Relaxed structures from a DFT study of these cases:
- an O vacancy with added S near the interface of amorphous SiO2 on amorphous InGaZnO4
- an O vacancy near the interface of amorphous SiO2 on amorphous InGaZnO4

They can include metastable forms and reference structures, such as a clean host or a free molecule. Learned potentials proposed many of the starting structures, and made any amorphous part.

A periodic cell (Ga20In20O149SSi35Zn20, charge +2), relaxed in r2SCAN:
245
Lattice="11 0 0 0 11 0 0 0 26.3236" pbc="T T T"
O 6.856 4.537 0.008
Si 9.246 10.111 0.14
O 7.552 9.989 0.24
O 6.668 1.904 0.392
O 4.587 10.314 0.387
O 9.699 0.574 0.492
O 4.603 3.777 0.586
Zn 0.457 5.789 0.611
O 1.538 7.479 0.553
Zn 8.784 2.185 0.679
Ga 6.242 0.19 0.796
O 2.055 2.569 0.761
O 1.878 10.44 0.818
In 5.428 5.811 0.93
O 9.565 5.994 1.098
O 6.763 7.412 1.163
O 9.968 9.064 1.185
Zn 2.983 3.962 1.95
Ga 0.84 8.835 1.875
In 8.714 7.567 2.05
In 1.751 1.083 2.191
O 9.113 3.138 2.314
O 1.053 4.81 2.283
Zn 4.472 9.538 2.455
O 6.086 10.94 2.59
O 4.337 5.478 2.684
O 2.509 8.562 2.839
Ga 10.683 3.715 2.998
O 3.412 0.045 3.207
O 6.089 2.982 3.179
O 10.809 7.593 3.158
O 0.637 10.416 3.184
O 3.196 2.659 3.395
O 0.592 2.206 3.632
Zn 3.554 7.082 3.575
Zn 7.908 2.569 3.682
In 4.96 1.361 3.835
Ga 5.604 4.625 3.795
O 8.126 8.628 3.815
O 5.033 8.338 3.928
O 7.107 5.725 3.998
Zn 0.717 6.042 3.953
Zn 7.294 10.383 4.051
Ga 2.197 9.97 4.157
O 8.544 0.833 4.426
O 10.259 4.683 4.591
Zn 6.646 7.503 4.618
In 10.664 0.645 4.762
O 2.423 6.209 4.885
In 9.937 8.315 4.935
Ga 2.476 2.325 5.059
O 5.816 10.995 5.361
O 1.889 0.616 5.451
O 4.885 4.759 5.48
O 7.382 3.186 5.636
O 2.784 9.072 5.641
In 8.269 5.134 5.672
O 4.308 2.14 5.794
Zn 4.854 9.228 5.779
O 10.879 9.858 5.855
O 0.255 7.016 6.108
Ga 3.204 5.048 6.194
O 8.647 7.189 6.24
O 1.918 3.638 6.291
Zn 10.896 3.785 6.28
O 10.214 1.954 6.384
Ga 1.976 7.595 6.439
In 8.071 1.309 6.532
O 6.132 7.899 6.585
Ga 5.675 3.52 6.726
Ga 4.824 0.812 7.022
O 8.342 10.272 7.033
O 3.218 6.492 7.344
In 2.16 10.532 7.304
O 9.53 4.82 7.416
Ga 7.691 8.57 7.467
O 6.739 4.94 7.586
Ga 10.178 6.682 7.612
O 4.361 10.119 7.557
O 6.216 1.819 7.673
Zn 10.188 9.867 7.731
O 4.128 4.031 7.89
Zn 5.309 6.633 7.875
O 1.64 8.62 8.065
O 3.134 1.282 8.207
Zn 10.576 1.744 8.335
Ga 2.592 3.043 8.405
O 0.502 0.076 8.482
O 9.399 8.159 8.489
O 8.611 2.147 8.559
Ga 8.049 4.026 8.651
O 0.756 3.247 8.847
O 0.512 6.124 8.813
O 6.98 8.926 9.181
In 2.349 7.098 9.37
O 4.476 7.589 9.391
Ga 7.002 1.529 9.645
In 5.021 9.546 9.573
Ga 10.928 4.662 9.744
Zn 5.001 4.218 9.779
O 6.747 3.351 9.954
O 5.522 0.511 10.08
O 9.072 4.691 10.094
Zn 1.041 9.924 10.136
O 3.314 3.05 10.243
In 3.456 1.03 10.5
O 3.501 5.631 10.499
O 6.342 5.974 10.492
In 8.566 8.92 10.482
O 3.072 10.007 10.548
O 10.14 10.204 10.555
O 8.225 1.065 11.138
O 1.357 8.102 11.072
Ga 4.85 6.712 11.218
Ga 7.958 5.716 11.261
O 1.202 0.845 11.375
O 0.682 5.036 11.368
Ga 10.271 0.81 11.504
Zn 2.548 4.293 11.472
O 9.08 7.141 11.593
O 4.797 8.415 11.97
O 10.209 2.614 12.103
In 8.104 2.93 12.103
O 7.507 9.328 12.338
O 5.976 2.545 12.418
In 0.187 6.893 12.361
In 2.78 8.848 12.548
O 3.757 1.028 12.681
O 7.615 4.791 12.812
Zn 7.929 0.153 12.983
Zn 0.301 3.927 13.016
O 4.498 5.717 13.051
O 9.938 10.954 13.219
In 1.833 0.933 13.333
Ga 5.799 9.211 13.35
Si 5.181 1.5 13.404
O 2.314 4.308 13.386
O 2.153 6.976 13.388
Zn 8.437 7.917 13.393
O 6.041 0.105 13.542
O 10.297 5.458 13.73
O 10.293 8.314 13.727
O 1.299 9.957 13.768
In 5.787 4.208 13.91
Si 3.046 5.697 13.856
O 8.296 1.937 14.127
Si 10.69 9.824 14.116
O 6.696 7.82 14.284
O 4.073 9.358 14.342
O 4.883 2.438 14.669
S 0.605 2.323 14.89
Si 9.706 5.461 15.235
Si 9.223 2.419 15.309
O 3.295 5.727 15.448
O 6.241 5.371 15.48
O 8.57 6.604 15.46
O 9.095 3.979 15.586
Si 6.918 6.791 15.557
O 10.2 10.123 15.652
Si 3.98 9.884 15.888
O 2.701 10.931 16.03
O 1.596 2.386 16.186
O 10.953 5.662 16.216
O 5.304 10.719 16.222
O 9.411 1.504 16.593
O 7.752 10.609 16.751
Si 9.335 10.875 16.806
O 6.42 7.59 16.869
O 4.397 3.91 16.99
Si 3.502 5.241 16.98
O 3.967 8.699 16.987
Si 2.316 1.129 17.075
Si 6.363 0.255 17.303
O 6.221 1.877 17.315
O 2.043 4.981 17.646
Si 0.502 5.47 17.712
Si 5.055 7.722 17.742
O 3.62 1.64 17.837
Si 4.897 2.664 17.858
O 4.289 6.32 17.883
O 1.226 0.697 18.139
O 9.928 10.549 18.262
O 0.391 6.936 18.389
O 10.595 4.391 18.512
O 6.106 10.783 18.829
Si 10.924 0.538 19.085
O 5.56 8.263 19.186
O 10.13 1.921 19.309
O 5.244 3.132 19.364
O 2.425 8.044 19.694
Si 10.358 3.436 19.803
Si 0.974 7.326 19.833
Si 5.621 9.713 19.937
O 4.09 9.962 20.413
O 3.089 4.127 20.46
O 0.398 10.934 20.481
O 10.998 8.345 20.621
O 0.67 3.405 20.737
Si 4.664 3.877 20.664
O 9.098 3.951 20.693
O 1.141 5.963 20.668
O 5.316 5.348 20.88
Si 3.189 8.738 20.954
Si 1.71 4.545 21.162
O 6.496 9.782 21.29
Si 0.528 9.649 21.441
O 4.014 7.589 21.742
O 2.055 9.381 21.906
O 4.912 2.987 21.986
Si 5.006 6.37 22.097
Si 8.778 3.903 22.28
O 6.433 6.988 22.49
O 7.484 2.988 22.56
O 1.88 4.683 22.755
O 10.694 9.914 22.769
Si 6.59 10.354 22.828
O 5.934 0.827 22.933
O 8.509 5.39 22.912
O 8.857 8.039 22.857
Si 6.03 2.426 23.007
O 10.102 3.39 23.051
O 8.179 10.58 23.099
Si 7.849 6.84 23.208
O 4.359 5.505 23.336
Si 9.311 9.492 23.436
Si 2.912 5.034 23.933
O 5.952 9.39 23.949
O 5.695 2.924 24.517
Si 10.529 3.429 24.616
O 0.699 2.334 24.839
O 2.945 3.675 24.83
O 2.401 6.332 24.776
O 7.61 6.863 24.829
O 9.559 9.441 25.024
O 2.962 0.921 25.238
O 10.883 4.925 25.204
O 2.827 9.09 25.154
O 9.109 3.177 25.4
Si 2.195 2.372 25.468
In 8.707 5.271 25.731
In 6.281 8.392 25.67
Si 2.758 7.568 25.764
Si 3.047 10.47 26.003
Si 5.894 3.224 26.09
O 4.323 7.315 26.262

A periodic cell (Ga20In20O149SSi35Zn20, charge +2), relaxed in r2SCAN:
245
Lattice="11 0 0 0 11 0 0 0 26.3236" pbc="T T T"
Si 9.257 10.129 0.126
O 7.561 10.003 0.212
O 6.656 1.916 0.383
O 4.594 10.31 0.374
O 9.694 0.587 0.524
O 4.593 3.785 0.584
Zn 0.435 5.796 0.611
O 1.526 7.482 0.554
Zn 8.775 2.199 0.685
Ga 6.246 0.197 0.794
O 2.037 2.57 0.759
O 1.885 10.439 0.824
In 5.418 5.817 0.933
O 9.541 6.011 1.084
O 6.734 7.435 1.18
O 9.963 9.062 1.163
Zn 2.973 3.962 1.945
Ga 0.829 8.841 1.877
In 8.695 7.584 2.047
In 1.747 1.085 2.194
O 9.09 3.164 2.317
O 1.038 4.817 2.282
Zn 4.476 9.537 2.483
O 6.08 10.935 2.586
O 4.322 5.484 2.686
O 2.491 8.557 2.856
Ga 10.666 3.726 3.002
O 3.405 0.036 3.22
O 6.066 2.989 3.184
O 10.787 7.598 3.164
O 0.625 10.423 3.174
O 3.177 2.649 3.384
O 0.572 2.214 3.625
Zn 3.541 7.082 3.594
Zn 7.885 2.579 3.677
In 4.948 1.357 3.846
Ga 5.588 4.635 3.802
O 8.109 8.627 3.827
Zn 0.71 6.049 3.943
O 7.087 5.741 4.016
O 5.012 8.34 3.972
Zn 7.277 10.383 4.072
Ga 2.174 9.97 4.167
O 8.518 0.85 4.419
O 10.248 4.698 4.596
In 10.635 0.656 4.746
Zn 6.633 7.516 4.662
O 2.397 6.222 4.905
In 9.913 8.3 4.95
Ga 2.454 2.331 5.052
O 5.804 0.002 5.368
O 1.862 0.623 5.44
O 4.855 4.767 5.479
O 7.349 3.206 5.643
In 8.262 5.148 5.674
O 2.745 9.081 5.67
O 4.283 2.141 5.794
Zn 4.84 9.241 5.815
O 10.874 9.861 5.826
Ga 3.18 5.048 6.21
O 0.232 7.039 6.158
O 1.888 3.641 6.278
Zn 10.871 3.785 6.293
O 8.63 7.202 6.286
O 10.183 1.954 6.378
In 8.03 1.327 6.528
Ga 1.955 7.599 6.463
O 6.125 7.917 6.638
Ga 5.645 3.525 6.718
O 8.318 10.279 6.983
Ga 4.765 0.83 7.062
In 2.122 10.545 7.296
O 9.498 4.83 7.414
O 3.192 6.496 7.361
Ga 7.67 8.609 7.522
O 6.692 4.951 7.602
O 4.335 10.12 7.571
O 6.177 1.826 7.684
Ga 10.154 6.691 7.657
Zn 10.146 9.904 7.664
O 4.081 4.025 7.87
Zn 5.365 6.614 7.934
O 1.637 8.63 8.141
O 3.087 1.27 8.19
Zn 10.511 1.746 8.345
Ga 2.557 3.022 8.392
O 0.448 0.074 8.479
O 8.566 2.169 8.545
O 9.407 8.214 8.527
Ga 8.02 4.038 8.653
O 0.727 3.227 8.832
O 0.492 6.094 8.841
O 7.007 9.062 9.235
In 2.379 6.998 9.368
O 4.475 7.601 9.401
In 4.987 9.564 9.606
Ga 6.931 1.51 9.657
Zn 4.962 4.18 9.761
Ga 10.914 4.616 9.779
O 6.713 3.362 9.954
Zn 1.023 9.658 9.951
O 5.404 0.542 10.074
O 9.056 4.727 10.074
O 3.293 3.032 10.216
O 3.592 5.584 10.502
O 6.422 6.101 10.463
In 8.621 9.03 10.533
In 3.361 1.032 10.598
O 2.956 10.018 10.576
O 10.316 10.219 10.719
O 8.127 0.993 11.082
O 1.405 7.987 11.062
Ga 4.903 6.729 11.229
Ga 8 5.78 11.264
O 0.716 4.988 11.382
Zn 2.575 4.27 11.477
Ga 10.514 0.84 11.598
O 9.137 7.186 11.612
O 1.381 1.185 11.732
O 10.187 2.658 11.801
O 4.827 8.471 11.947
In 8.11 2.924 11.968
O 6.018 2.526 12.423
In 0.215 6.845 12.379
O 7.583 9.345 12.391
In 2.782 8.851 12.533
O 3.907 0.892 12.728
O 7.642 4.781 12.758
Zn 8.028 0.202 12.972
Zn 0.297 3.78 12.964
O 4.555 5.742 13.047
O 10.048 0.062 13.301
Si 5.291 1.465 13.434
O 2.402 4.271 13.386
O 2.19 6.958 13.387
Zn 8.483 7.932 13.445
Ga 5.835 9.241 13.358
O 6.173 0.1 13.649
In 2.096 0.959 13.623
O 10.349 5.386 13.725
O 10.368 8.357 13.692
Si 3.098 5.686 13.85
O 1.371 10.003 13.817
In 5.846 4.196 13.871
O 8.412 2.038 14.023
Si 10.758 9.852 14.135
O 6.668 7.861 14.325
O 4.095 9.318 14.353
O 4.92 2.422 14.665
Si 9.693 5.475 15.202
Si 9.297 2.481 15.268
S 0.518 2.979 15.303
O 8.579 6.653 15.312
O 3.34 5.745 15.448
O 1.62 1.664 15.54
O 6.265 5.357 15.451
Si 6.929 6.782 15.536
O 9.016 4.038 15.594
O 10.218 10.087 15.667
Si 4.023 9.692 15.939
O 10.882 5.755 16.233
O 2.658 10.551 16.263
O 5.262 10.647 16.266
O 9.341 1.471 16.498
O 7.731 10.548 16.732
Si 9.308 10.864 16.768
O 4.337 3.832 16.916
Si 2.28 0.933 16.998
Si 3.512 5.207 16.965
O 6.55 7.458 16.953
O 4.098 8.473 16.975
Si 6.352 0.189 17.311
O 6.173 1.808 17.333
O 2.022 4.982 17.588
O 3.551 1.574 17.699
Si 0.482 5.485 17.697
Si 4.829 2.6 17.807
Si 5.17 7.561 17.805
O 4.374 6.169 17.941
O 1.063 0.97 18.002
O 9.897 10.59 18.243
O 0.394 6.937 18.397
O 10.586 4.398 18.505
O 6.134 10.699 18.836
Si 10.861 0.619 19.043
O 5.617 8.165 19.242
O 5.109 3.092 19.322
O 10.021 1.954 19.359
O 2.423 7.996 19.708
Si 10.313 3.476 19.813
Si 0.95 7.328 19.846
Si 5.646 9.641 19.95
O 4.105 9.904 20.382
O 0.479 10.968 20.364
O 3.04 4.182 20.466
Si 4.608 3.874 20.638
O 10.982 8.394 20.577
O 0.632 3.414 20.738
O 9.075 4.035 20.709
O 1.056 5.981 20.718
O 5.302 5.329 20.867
Si 3.18 8.713 20.956
Si 1.658 4.564 21.182
O 6.497 9.755 21.312
Si 0.526 9.705 21.373
O 3.996 7.571 21.765
O 2.04 9.403 21.873
O 4.873 2.979 21.956
Si 4.998 6.348 22.093
Si 8.751 3.94 22.296
O 7.443 3.033 22.545
O 6.426 6.971 22.485
O 10.646 10.002 22.666
O 1.846 4.679 22.773
Si 6.568 10.363 22.837
O 5.913 0.839 22.902
O 8.847 8.075 22.863
Si 5.997 2.439 22.985
O 8.508 5.417 22.972
O 10.07 3.394 23.053
O 8.149 10.609 23.125
Si 7.837 6.876 23.225
O 4.345 5.482 23.327
Si 9.312 9.542 23.414
Si 2.896 5.03 23.936
O 5.919 9.404 23.953
O 5.665 2.921 24.503
Si 10.513 3.433 24.616
O 0.683 2.336 24.833
O 2.931 3.673 24.834
O 2.395 6.335 24.774
O 7.595 6.914 24.843
O 9.62 9.515 24.994
O 2.95 0.921 25.238
O 10.871 4.929 25.201
O 2.818 9.092 25.153
O 9.095 3.184 25.404
Si 2.178 2.37 25.468
In 8.691 5.288 25.711
In 6.243 8.417 25.685
Si 2.745 7.57 25.765
Si 3.047 10.47 26.003
Si 5.877 3.231 26.074
O 6.834 4.554 26.296
O 4.308 7.318 26.266

A periodic cell (Ga20In20O149SSi35Zn20, charge +3, net moment 1 μB), relaxed in r2SCAN:
245
Lattice="11 0 0 0 11 0 0 0 26.3236" pbc="T T T"
Si 9.316 10.114 0.086
O 7.621 9.98 0.151
O 4.652 10.263 0.286
O 6.698 1.898 0.403
O 1.565 7.451 0.545
O 9.733 0.564 0.565
O 4.638 3.766 0.6
Zn 0.461 5.778 0.568
Ga 6.278 0.157 0.724
Zn 8.805 2.169 0.65
O 2.122 2.501 0.75
O 1.963 10.381 0.82
In 5.436 5.806 0.924
O 9.557 5.991 1.039
O 10.012 9.034 1.118
O 6.684 7.475 1.177
Ga 0.918 8.786 1.843
Zn 3.024 3.889 1.941
In 8.679 7.585 1.923
In 1.809 1.017 2.184
O 1.079 4.752 2.213
O 9.07 3.213 2.254
Zn 4.554 9.47 2.516
O 6.087 10.853 2.512
O 4.34 5.463 2.69
O 2.693 8.509 2.825
Ga 10.708 3.657 2.911
O 10.944 7.545 3.091
O 6.054 2.914 3.209
O 0.702 10.298 3.174
O 3.468 10.989 3.256
O 0.498 2.086 3.45
O 3.192 2.604 3.44
Zn 7.884 2.51 3.556
Zn 3.672 7.05 3.683
O 8.197 8.596 3.711
Ga 5.588 4.585 3.792
Zn 0.83 5.979 3.839
In 5.005 1.263 3.916
Zn 7.367 10.312 3.917
O 7.059 5.706 3.956
Ga 2.249 9.884 4.142
O 5.144 8.31 4.182
O 8.527 0.841 4.346
O 10.37 4.61 4.536
In 10.658 0.626 4.711
Zn 6.836 7.477 4.835
In 9.995 8.242 4.824
O 2.428 6.213 4.919
Ga 2.57 2.272 5.134
O 6.021 10.86 5.249
O 1.821 0.608 5.414
In 8.427 5.043 5.425
O 4.819 4.683 5.463
O 7.339 3.223 5.637
O 2.753 9.043 5.694
O 10.793 9.84 5.814
O 4.313 1.978 5.889
Zn 4.913 9.303 5.903
O 8.609 7.074 5.972
Ga 3.184 5.042 6.244
O 0.199 7.037 6.152
O 10.154 1.933 6.345
O 1.907 3.598 6.296
Zn 10.899 3.743 6.322
In 8.006 1.356 6.46
Ga 1.916 7.566 6.483
Ga 5.662 3.55 6.717
O 6.18 7.972 6.847
O 8.294 10.424 7.124
In 2.032 10.529 7.241
O 9.447 4.823 7.345
O 3.018 6.419 7.435
Ga 4.584 1.007 7.536
O 4.323 10.192 7.546
Ga 10.017 6.692 7.567
O 6.19 1.872 7.681
O 6.607 4.935 7.709
Ga 7.53 8.877 7.721
Zn 10.107 9.859 7.653
O 4.045 3.939 7.868
O 2.855 1.286 8.247
O 1.599 8.661 8.157
Zn 10.435 1.723 8.34
Zn 5.675 6.64 8.291
Ga 2.425 3.081 8.373
O 9.191 8.186 8.42
O 0.379 0.062 8.464
O 8.527 2.215 8.555
Ga 8.002 4.053 8.606
O 0.599 3.3 8.744
O 0.347 6.215 8.85
In 2.317 7.001 9.379
O 4.4 7.675 9.423
O 6.909 9.344 9.416
Ga 6.841 1.524 9.574
Zn 4.851 4.133 9.734
Ga 10.835 4.694 9.717
In 4.834 9.64 9.725
O 5.127 0.726 9.8
Zn 0.969 9.653 9.948
O 6.633 3.376 10.008
O 8.984 4.804 10.019
O 3.134 3.086 10.2
O 6.421 6.339 10.376
O 3.602 5.599 10.505
In 3.137 1.115 10.712
In 8.518 9.153 10.687
O 2.874 10.084 10.65
O 10.248 10.264 10.685
O 7.812 0.947 11.085
O 1.403 8.013 11.092
Ga 7.984 5.894 11.18
Ga 4.851 6.81 11.237
O 0.643 5.013 11.345
Zn 2.527 4.334 11.513
Ga 10.498 0.846 11.61
O 10.008 2.636 11.591
O 9.101 7.275 11.625
O 1.288 1.274 11.793
In 7.955 2.931 11.837
O 4.783 8.562 11.976
In 0.205 6.894 12.402
O 5.788 2.654 12.478
O 7.587 4.825 12.617
In 2.726 8.941 12.641
O 7.534 9.364 12.556
O 3.726 1.019 12.84
Zn 0.023 3.821 12.766
Zn 7.939 0.247 13.047
O 4.571 5.894 13.043
O 9.951 0.071 13.26
Si 5.158 1.464 13.438
O 2.468 4.332 13.389
O 2.171 7.005 13.453
Ga 5.765 9.223 13.476
O 6.034 0.133 13.619
Zn 8.482 7.95 13.557
O 10.255 5.436 13.664
O 10.377 8.406 13.684
In 1.886 1.192 13.813
In 5.914 4.432 13.833
O 1.331 10.135 13.831
O 8.235 2.096 13.904
Si 3.112 5.741 13.883
Si 10.73 9.912 14.123
O 4.04 9.296 14.436
O 6.641 7.904 14.476
O 5.13 2.584 14.633
S 0.313 2.856 14.82
Si 9.176 2.532 15.131
Si 9.677 5.45 15.191
O 8.612 6.689 15.319
O 8.855 4.076 15.507
O 6.292 5.393 15.52
O 3.454 5.689 15.46
O 10.204 10.149 15.637
O 2.461 1.761 15.714
Si 6.977 6.812 15.653
Si 4.015 9.616 16.055
O 10.9 5.655 16.189
O 5.252 10.626 16.268
O 9.254 1.537 16.375
O 2.674 10.352 16.596
O 7.742 10.536 16.685
Si 9.299 10.944 16.727
O 4.351 3.682 16.957
Si 3.573 5.098 16.975
O 4.254 8.333 16.977
Si 2.477 0.892 17.107
O 6.684 7.369 17.13
Si 6.366 0.133 17.316
O 6.226 1.754 17.367
O 2.059 4.91 17.537
Si 0.534 5.446 17.656
O 1.112 1.076 17.924
Si 4.899 2.522 17.934
Si 5.245 7.44 17.899
O 3.712 1.403 18.019
O 4.452 6.036 17.97
O 9.924 10.692 18.18
O 0.511 6.919 18.318
O 10.61 4.421 18.502
O 6.188 10.578 18.817
Si 10.938 0.683 18.971
O 10.06 1.982 19.349
O 5.617 8.071 19.345
O 5.266 3.136 19.38
O 2.508 7.979 19.7
Si 10.348 3.497 19.809
Si 1.026 7.322 19.783
Si 5.688 9.581 19.979
O 0.558 10.973 20.266
O 3.095 4.166 20.416
O 4.164 9.89 20.431
O 0.035 8.396 20.476
O 0.672 3.429 20.728
Si 4.662 3.899 20.662
O 9.114 4.064 20.715
O 1.117 5.984 20.678
O 5.324 5.36 20.91
Si 3.213 8.708 20.975
Si 1.719 4.566 21.141
Si 0.551 9.716 21.278
O 6.57 9.734 21.317
O 4.002 7.577 21.834
O 2.04 9.402 21.844
O 4.884 3.014 21.996
Si 5.026 6.369 22.14
Si 8.784 3.944 22.294
O 7.469 3.049 22.546
O 6.462 6.987 22.519
O 10.627 10.035 22.539
O 1.926 4.665 22.734
Si 6.589 10.364 22.83
O 5.944 0.846 22.863
O 8.897 8.075 22.876
Si 6.026 2.441 22.983
O 10.103 3.376 23.039
O 8.543 5.41 23.025
Si 7.879 6.888 23.243
O 8.158 10.603 23.177
O 4.401 5.492 23.385
Si 9.359 9.561 23.379
Si 2.939 5.002 23.928
O 5.894 9.424 23.934
O 5.709 2.887 24.519
Si 10.552 3.396 24.595
O 0.719 2.306 24.839
O 2.967 3.64 24.824
O 2.383 6.284 24.773
O 7.636 6.936 24.865
O 9.75 9.572 24.948
O 2.83 9.048 25.116
O 2.973 0.874 25.201
O 10.892 4.897 25.181
O 9.131 3.145 25.384
Si 2.224 2.328 25.451
In 6.215 8.415 25.643
In 8.715 5.256 25.65
Si 2.766 7.531 25.731
Si 3.093 10.424 25.958
Si 5.92 3.213 26.081
O 4.326 7.273 26.219
O 6.871 4.541 26.302

A periodic cell (Ga20In20O149SSi35Zn20, charge +4), relaxed in r2SCAN:
245
Lattice="11 0 0 0 11 0 0 0 26.3236" pbc="T T T"
Si 9.266 10.08 0.126
O 7.582 9.954 0.197
O 4.68 10.236 0.192
O 6.697 1.878 0.343
O 9.699 0.547 0.547
O 1.547 7.447 0.505
Zn 8.789 2.161 0.619
O 4.645 3.736 0.554
Zn 0.442 5.778 0.557
Ga 6.247 0.157 0.716
O 2.162 2.467 0.737
O 2.006 10.359 0.804
In 5.405 5.774 0.878
O 9.525 6.001 0.976
O 6.592 7.476 1.172
O 9.977 9.034 1.178
Ga 0.94 8.753 1.829
Zn 3.027 3.855 1.934
In 8.584 7.56 1.852
In 1.876 0.981 2.182
O 9.051 3.219 2.211
O 1.074 4.715 2.162
O 6.067 10.824 2.503
Zn 4.614 9.398 2.573
O 4.316 5.407 2.655
O 2.773 8.461 2.8
Ga 10.716 3.607 2.853
O 0.028 7.488 3.052
O 0.75 10.242 3.146
O 6.035 2.863 3.167
O 3.509 10.942 3.296
O 0.471 2.02 3.353
O 3.166 2.559 3.45
Zn 7.874 2.494 3.518
O 8.184 8.591 3.637
Ga 5.578 4.539 3.749
Zn 3.712 6.997 3.699
Zn 0.867 5.907 3.808
Zn 7.42 10.32 3.843
O 7.044 5.66 3.876
In 5.029 1.226 3.963
Ga 2.277 9.818 4.118
O 5.189 8.239 4.231
O 8.578 0.836 4.266
O 10.408 4.535 4.493
In 10.677 0.604 4.669
In 10.004 8.174 4.726
Zn 6.871 7.446 4.82
O 2.442 6.159 4.912
Ga 2.58 2.227 5.165
In 8.457 4.977 5.322
O 6.192 10.923 5.276
O 1.78 0.585 5.428
O 4.825 4.632 5.433
O 7.355 3.188 5.572
O 2.713 9.013 5.684
O 10.649 9.814 5.725
O 8.564 7.007 5.758
O 4.297 1.913 5.907
Zn 5.049 9.326 5.927
O 0.185 6.992 6.102
O 10.12 1.874 6.337
O 1.896 3.568 6.319
Zn 10.884 3.678 6.301
Ga 3.209 5.006 6.262
In 7.933 1.252 6.371
Ga 1.916 7.513 6.426
Ga 5.699 3.55 6.699
O 6.278 7.988 6.916
In 2.087 10.488 7.239
O 9.453 4.81 7.271
O 3.055 6.429 7.403
O 8.282 10.516 7.442
O 4.313 10.184 7.527
Ga 4.601 1.007 7.611
O 6.21 1.918 7.628
Ga 10.112 6.599 7.576
Zn 10.128 9.778 7.571
O 6.609 4.913 7.724
O 4.039 3.93 7.85
Ga 7.596 8.862 7.862
O 1.548 8.623 8.125
O 2.828 1.276 8.26
Zn 10.386 1.653 8.321
Zn 5.731 6.644 8.314
O 9.271 8.101 8.265
Ga 2.404 3.078 8.361
O 0.36 10.997 8.435
O 8.538 2.258 8.56
Ga 8.033 4.076 8.603
O 0.578 3.205 8.805
O 0.442 6.085 8.808
In 2.333 6.989 9.342
O 4.413 7.691 9.414
Ga 6.878 1.583 9.502
O 5.151 0.735 9.626
O 6.938 9.21 9.573
Zn 4.886 4.164 9.71
In 4.846 9.654 9.707
Ga 10.862 4.63 9.768
Zn 0.893 9.625 9.888
O 9.02 4.874 9.967
O 6.641 3.363 10.081
O 3.152 3.105 10.184
O 6.404 6.257 10.365
O 3.604 5.622 10.491
O 2.802 10.095 10.542
In 3.158 1.124 10.639
O 10.369 10.435 10.837
In 8.406 9.78 10.884
O 7.753 0.891 11.022
O 1.342 8.024 11.019
Ga 8.024 5.94 11.153
Ga 4.869 6.845 11.2
O 0.637 5.007 11.388
Zn 2.529 4.355 11.485
O 9.072 7.346 11.674
O 10.032 2.657 11.799
Ga 10.687 0.945 11.863
O 4.827 8.617 11.948
In 7.937 2.827 11.953
O 1.456 1.472 12.063
In 0.136 6.907 12.372
O 4.098 0.635 12.454
In 2.739 8.944 12.511
O 7.649 4.809 12.568
O 7.628 9.553 12.786
Zn 0.223 3.794 12.943
O 5.902 2.641 12.97
O 4.534 5.925 13.007
O 2.414 4.389 13.38
O 2.151 7.059 13.354
O 10.049 0.119 13.452
Zn 8.499 7.949 13.509
Ga 5.774 9.293 13.499
Si 5.096 1.342 13.56
Zn 8.05 0.274 13.711
In 5.952 4.552 13.74
O 10.326 5.419 13.753
Si 3.072 5.808 13.839
O 10.409 8.416 13.757
O 1.402 10.091 13.81
O 6.132 0.151 13.947
In 2.382 0.966 13.853
O 8.434 2.155 14.118
Si 10.821 9.893 14.232
O 6.575 7.778 14.276
O 4.036 9.354 14.418
O 4.058 1.769 14.714
Si 9.699 5.56 15.244
S 0.546 3.041 15.318
O 8.569 6.743 15.32
Si 9.341 2.622 15.358
O 3.385 5.846 15.42
O 6.309 5.358 15.506
Si 6.912 6.828 15.565
O 1.386 1.615 15.668
O 8.979 4.158 15.679
O 10.294 10.121 15.768
Si 3.939 9.672 16.029
O 10.904 5.86 16.241
O 2.606 10.58 16.343
O 5.251 10.486 16.417
O 9.433 1.547 16.531
O 7.764 10.665 16.591
O 4.334 3.819 16.765
Si 9.347 10.939 16.812
Si 3.535 5.214 16.913
O 6.487 7.541 16.932
O 3.955 8.396 17
Si 2.202 0.962 17.088
O 6.098 1.791 17.209
Si 6.375 0.188 17.299
O 2.044 4.982 17.525
O 3.481 1.644 17.738
Si 4.793 2.622 17.739
Si 0.528 5.545 17.693
Si 5.11 7.57 17.813
O 4.422 6.117 17.927
O 1.045 0.939 18.157
O 9.805 10.663 18.323
O 0.52 6.989 18.403
O 10.593 4.478 18.484
O 6.315 10.734 18.845
Si 10.781 0.677 19.145
O 5.159 3.168 19.214
O 5.607 8.207 19.213
O 9.958 2.044 19.37
O 2.541 8.069 19.713
Si 10.301 3.563 19.797
Si 1.083 7.371 19.854
Si 5.749 9.674 19.93
O 3.06 4.085 20.412
O 4.228 9.992 20.395
O 0.33 0.042 20.498
Si 4.645 3.888 20.566
O 0.1 8.418 20.59
O 0.63 3.458 20.692
O 9.104 4.17 20.726
O 1.213 6.012 20.705
O 5.247 5.38 20.805
Si 3.279 8.811 20.961
Si 1.712 4.546 21.139
O 6.634 9.724 21.271
Si 0.58 9.735 21.413
O 4.063 7.657 21.796
O 2.131 9.537 21.836
O 4.972 2.992 21.871
Si 5.005 6.372 22.063
Si 8.802 3.963 22.303
O 6.473 6.909 22.443
O 7.514 3.034 22.527
O 1.884 4.597 22.736
O 6.002 0.831 22.822
O 10.755 9.904 22.763
Si 6.662 10.356 22.784
Si 6.061 2.429 22.921
O 8.88 8.04 22.874
O 10.13 3.379 23.018
O 8.542 5.391 23.114
O 8.236 10.591 23.125
Si 7.841 6.878 23.249
O 4.354 5.49 23.292
Si 9.371 9.496 23.43
Si 2.92 4.987 23.893
O 5.975 9.393 23.869
O 5.708 2.887 24.449
Si 10.578 3.382 24.574
O 2.353 6.274 24.723
O 0.741 2.298 24.831
O 2.983 3.637 24.81
O 7.56 6.943 24.862
O 9.655 9.463 25.016
O 2.822 9.035 25.071
O 2.985 0.86 25.165
O 10.892 4.886 25.169
Si 2.25 2.316 25.436
O 9.157 3.129 25.365
In 8.698 5.248 25.579
In 6.144 8.433 25.63
Si 2.744 7.517 25.683
Si 3.105 10.408 25.915
Si 5.92 3.195 26.018
O 4.3 7.238 26.16
O 6.87 4.523 26.255
